We ran r²SCAN+rVV10 on As18Se82 glass (at.%) (remark: a learned potential made the glass) and found that its specific heat capacity in the harmonic approximation at 100 K is 0.229 J/(g K), its specific heat capacity in the harmonic approximation at 150 K is 0.268 J/(g K), its specific heat capacity in the harmonic approximation at 200 K is 0.288 J/(g K), its specific heat capacity in the harmonic approximation at 250 K is 0.298 J/(g K), its specific heat capacity in the harmonic approximation at 300 K is 0.304 J/(g K) and its specific heat capacity in the harmonic approximation at 400 K is 0.310 J/(g K).
When (SiO2)0.614(Li2O)0.205(GeO2)0.181 glass is calculated with r²SCAN+rVV10 (remark: a learned potential made the glass), the optical relative permittivity ε_opt is 2.46 and the static dielectric constant ε0 is 6.14.
We ran r²SCAN+rVV10 on Si0.42Al0.23Zr0.23B0.12O0.838N0.658 glass (remark: a learned potential made the glass) and found that its specific heat capacity in the harmonic approximation at 100 K is 0.194 J/(g K), its specific heat capacity in the harmonic approximation at 150 K is 0.324 J/(g K), its specific heat capacity in the harmonic approximation at 200 K is 0.437 J/(g K), its specific heat capacity in the harmonic approximation at 250 K is 0.532 J/(g K), its specific heat capacity in the harmonic approximation at 300 K is 0.610 J/(g K) and its specific heat capacity in the harmonic approximation at 400 K is 0.723 J/(g K).
We ran r²SCAN+rVV10 on (Ta2O5)0.496(Y2O3)0.185(SiO2)0.319 glass (remark: a learned potential made the glass; this method failed its lab check; its conductivities tend to be low) and found that its vibrational thermal conductivity at 100 K in the Allen–Feldman model is 0.345 W/(m K), its vibrational thermal conductivity at 150 K in the Allen–Feldman model is 0.453 W/(m K), its vibrational thermal conductivity at 200 K in the Allen–Feldman model is 0.529 W/(m K), its vibrational thermal conductivity at 250 K in the Allen–Feldman model is 0.585 W/(m K), its vibrational thermal conductivity at 400 K in the Allen–Feldman model is 0.683 W/(m K) and its vibrational thermal conductivity at 500 K in the Allen–Feldman model is 0.717 W/(m K).
When Ag25Sb25Te50 glass (at.%) is calculated with r²SCAN+rVV10 (remark: a learned potential made the glass; its conductivities tend to be high), the Cahill-Pohl minimum thermal conductivity at 300 K is 0.30 W/(m K), the high-T Cahill-Watson-Pohl minimum thermal conductivity is 0.30 W/(m K), the P-wave velocity VP is 2.57 km s⁻¹ and the shear sound velocity is 1.34 km s⁻¹.
We ran r2SCAN on amorphous Ta74Si26 (remark: a learned potential made the glass; this method failed its lab check) and found that its total thermal conductivity κ at 300 K is 4.28 W/(m K), its κe at 300 K is 3.81 W/(m K) and its phonon contribution to the thermal conductivity at 300 K is 0.47 W/(m K).
When Gd on Zr's site in amorphous ZrO2 (mean over sites) is calculated with HSE06 (remark: this method missed its lab check; a learned potential made the glass), the vertical (Franck–Condon) 0 → -1 transition level above the VBM is 2.61 eV and the vertical charge transition level below the CBM, charge 0 to -1 is 2.61 eV.
When (In2O3)0.176(ZnO)0.341(SnO2)0.318(GeO2)0.165 glass is calculated with r²SCAN+rVV10 (remark: a learned potential made the glass; this method failed its lab check; its conductivities tend to be low), the diffuson thermal conductivity (Allen-Feldman) at 300 K is 0.747 W/(m K) and the coefficient of thermal diffusivity at 300 K is 0.298 mm²/s.
We ran r²SCAN+rVV10 on Ge35Te34S31 glass (at.%) (remark: a learned potential made the glass; its conductivities tend to be high) and found that its Cahill-Pohl minimum thermal conductivity at 300 K is 0.30 W/(m K), its high-T Cahill-Watson-Pohl minimum thermal conductivity is 0.31 W/(m K), its P-wave velocity VP is 2.53 km s⁻¹ and its shear sound velocity is 1.42 km s⁻¹.
When (SiO2)0.621(La2O3)0.248(Ta2O5)0.131 glass is calculated with HSE06 (remark: a learned potential made the glass), the computed E_gap (incl. tail states) is 5.490 eV.
We ran r²SCAN+rVV10 on Si58N42 glass (at.%, density 2.467 g/cm³) (remark: a learned potential made the glass; this method failed its lab check; its conductivities tend to be low) and found that its vibrational thermal conductivity at 600 K in the Allen–Feldman model is 1.10 W/(m K).
We ran r²SCAN+rVV10 on amorphous C63Si18N14H5 at 2.781 g/cm³ (remark: a learned potential made the glass) and found that its Young's modulus is 293.045 GPa, its average CN is 3.388, its average bond length d_avg is 1.611 Å, its ΔEf is 0.173 eV atom⁻¹ and its mean normal stress (positive in compression) is 6.594 GPa.